Computed values

With DFT-r2SCAN, we obtain for ilmenite-type zinc metagermanate a bulk over shear modulus of 3.12, a longitudinal sound speed of 6.67 km/s, a transverse sound speed of 3.16 km/s, a mean sound speed of 3.56 km/s, a Debye temperature of 494 K and a minimum lattice thermal conductivity of 1.6 W/(m K).

Calculations on NbWMo₄ (space group No. 12) with DFT-r2SCAN (remark: metallic, and in good metals electrons carry most of the heat) yield a bulk over shear modulus of 2.20, a longitudinal sound speed of 6.09 km/s, a transverse sound speed of 3.24 km/s, a mean sound speed of 3.62 km/s, a Debye temperature of 428 K and a minimum lattice thermal conductivity of 1.1 W/(m K).

Calculations on inverse spinel magnesium indium oxide (space group No. 74) with DFT-r2SCAN yield a bulk over shear modulus of 2.66, a longitudinal sound speed of 6.24 km/s, a transverse sound speed of 3.12 km/s, a mean sound speed of 3.50 km/s, a Debye temperature of 449 K and a minimum lattice thermal conductivity of 1.3 W/(m K).

With DFT-r2SCAN, we obtain for La₄Ag₃O₄S₄ (space group No. 121) (remark: metallic, and in good metals electrons carry most of the heat) a bulk over shear modulus of 1.97, a longitudinal sound speed of 4.48 km/s, a transverse sound speed of 2.46 km/s, a mean sound speed of 2.75 km/s, a Debye temperature of 304 K and a minimum lattice thermal conductivity of 0.72 W/(m K).

Calculations on Sr2P2TeO9 (space group P-1) with DFT-r2SCAN yield a bulk over shear modulus of 2.05, a longitudinal sound speed of 4.72 km/s, a transverse sound speed of 2.57 km/s, a mean sound speed of 2.86 km/s, a Debye temperature of 355 K and a minimum lattice thermal conductivity of 0.95 W/(m K).

Calculations on Sr₃Nb₄O₁₂ (space group No. 204) with DFT-r2SCAN (remark: metallic, and in good metals electrons carry most of the heat) yield a bulk over shear modulus of 1.76, a longitudinal sound speed of 7.78 km/s, a transverse sound speed of 4.42 km/s, a mean sound speed of 4.92 km/s, a Debye temperature of 616 K and a minimum lattice thermal conductivity of 1.6 W/(m K).

With DFT-r2SCAN, we obtain for La3Pt4As2 (space group C2/m) (remark: metallic, and in good metals electrons carry most of the heat) a bulk over shear modulus of 3.07, a longitudinal sound speed of 3.85 km/s, a transverse sound speed of 1.83 km/s, a mean sound speed of 2.06 km/s, a Debye temperature of 217 K and a minimum lattice thermal conductivity of 0.52 W/(m K).

Calculations on La₂Y₃Au₂ (space group No. 12) with DFT-r2SCAN (remark: metallic, and in good metals electrons carry most of the heat) yield a bulk over shear modulus of 2.42, a longitudinal sound speed of 3.24 km/s, a transverse sound speed of 1.68 km/s, a mean sound speed of 1.88 km/s, a Debye temperature of 180 K and a minimum lattice thermal conductivity of 0.38 W/(m K).

Calculations on CuGaAlO4 (space group P4122) with DFT-r2SCAN yield a bulk over shear modulus of 2.35, a longitudinal sound speed of 7.71 km/s, a transverse sound speed of 4.02 km/s, a mean sound speed of 4.49 km/s, a Debye temperature of 626 K and a minimum lattice thermal conductivity of 1.9 W/(m K).

Calculations on Cr₄OF₁₁ (space group No. 1) with r2SCAN+U yield a bulk over shear modulus of 1.00, a longitudinal sound speed of 5.49 km/s, a transverse sound speed of 3.60 km/s, a mean sound speed of 3.94 km/s, a Debye temperature of 521 K and a minimum lattice thermal conductivity of 1.4 W/(m K).

Calculations on La₃Re₂O₉ (space group No. 2) with DFT-r2SCAN yield a bulk over shear modulus of 2.34, a longitudinal sound speed of 5.33 km/s, a transverse sound speed of 2.78 km/s, a mean sound speed of 3.11 km/s, a Debye temperature of 385 K and a minimum lattice thermal conductivity of 1.0 W/(m K).

With DFT-r2SCAN, we obtain for Tb₂Co₂I (space group No. 194) (remark: metallic, and in good metals electrons carry most of the heat) a bulk over shear modulus of 1.94, a longitudinal sound speed of 3.57 km/s, a transverse sound speed of 1.97 km/s, a mean sound speed of 2.20 km/s, a Debye temperature of 229 K and a minimum lattice thermal conductivity of 0.51 W/(m K).

With DFT-r2SCAN, we obtain for Fe2MnSi (space group P4/mmm) (remark: metallic, and in good metals electrons carry most of the heat) a bulk over shear modulus of 2.09, a longitudinal sound speed of 6.71 km/s, a transverse sound speed of 3.63 km/s, a mean sound speed of 4.05 km/s, a Debye temperature of 532 K and a minimum lattice thermal conductivity of 1.5 W/(m K).

Calculations on AlMoO₃ (space group No. 11) with r2SCAN+U yield a bulk over shear modulus of 2.03, a longitudinal sound speed of 6.63 km/s, a transverse sound speed of 3.62 km/s, a mean sound speed of 4.03 km/s, a Debye temperature of 526 K and a minimum lattice thermal conductivity of 1.5 W/(m K).

Calculations on Sc₄Ni₂PtCu (space group No. 166) with DFT-r2SCAN (remark: metallic, and in good metals electrons carry most of the heat) yield a bulk over shear modulus of 2.39, a longitudinal sound speed of 5.13 km/s, a transverse sound speed of 2.66 km/s, a mean sound speed of 2.98 km/s, a Debye temperature of 349 K and a minimum lattice thermal conductivity of 0.90 W/(m K).

With DFT-r2SCAN, we obtain for ZrAgAu₂ (space group No. 59) (remark: metallic, and in good metals electrons carry most of the heat) a bulk over shear modulus of 3.51, a longitudinal sound speed of 3.86 km/s, a transverse sound speed of 1.76 km/s, a mean sound speed of 1.98 km/s, a Debye temperature of 224 K and a minimum lattice thermal conductivity of 0.59 W/(m K).